Simulation summary

Task: estimate the r²SCAN result for AgCoF₃ (Imma).
Answer: magnetic moment 0.00 μB per atom

Q: What does r²SCAN give for ZrMoGe (I4/mmm)?
A: The formation energy is -0.61 eV per atom.

Q: What does r2SCAN+rVV10 give for SrPd₂Cd₂ (I4/mmm)?
A: The formation energy is -0.41 eV per atom.

Task: estimate the r2SCAN+rVV10 result for potassium metasilicate (Cmcm).
Answer: bulk modulus 55 GPa

Task: estimate the DD-r2SCANH result for NaOCN (R3m).
Answer: calculated band gap 8.66 eV

Task: estimate the r2SCAN+rVV10 result for copper antimony diselenide (P3̄m1).
Answer: magnetic moment 0.00 μB per atom

Task: estimate the GW (G0W0@r2SCAN) result for Be₂(SO₄)F₂ (C2) (start: r²SCAN).
Answer: calculated band gap 11.28 eV

Q: What does r2SCAN+rVV10 give for La₄O₄Se₃ (P1̄)?
A: The formation energy is -3.15 eV per atom.

Task: estimate the r²SCAN result for VRu3IrBe3 (R-3m).
Answer: magnetic moment 0.00 μB per atom

Task: estimate the r2SCAN+rVV10 result for ZnSiTe₃ (Pcca).
Answer: magnetic moment 0.00 μB per atom

Task: estimate the r²SCAN result for Mn₄Ge (I4/m).
Answer: gain of a non-collinear order with the crystal held 0.0 meV per magnetic atom, gain of a non-coplanar order over the lowest flat or collinear one 0.0 meV per magnetic atom, angle between the nearest spins that lie on no one line 95 °, net moment per magnetic atom with spins free to turn 0.00 μB, magnetisation with spins free to turn 0.00 T and lead of the lowest order, collinear or not, over parallel spins 198 meV per magnetic atom

Q: What does HSE06 give for Ruddlesden–Popper Ba₃Zr₂O₇?
A: The volume is 15.9 Å³ per atom.

Task: estimate the r²SCAN result for Sr2GeTcO6 (P2/c).
Answer: largest atomic moment 1.45 μB, magnetisation 0.00 T and lead of parallel spins over the best other order -333 meV per magnetic atom

Q: What does r²SCAN give for Th₂Fe₂Co₉Ni₆ (R3̄m)?
A: The volume is 12.9 Å³ per atom.

Q: What does r2SCAN fit to orders, mean field give for RbCr₅Te₂Se₆ (C2/m)?
A: The mean-field Curie temperature by the fit to orders is 300 K.

In experiments on TlF3 (orthorhombic, Pnma), the density is 8.65 g/cm³.
Task: estimate the HSE06 result for thallium(III) fluoride (Fm3̄m).
Answer: calculated least direct gap 1.24 eV, density 10.32 g/cm³ and energy above competing phases 480 meV/atom